1. sodium thallium sulfide (NaTlS₂) (space group I4/mcm), element: Na: PBEsol, harmonic Na RMS thermal displacement per Cartesian direction at 298 K from PBEsol 0.236 Å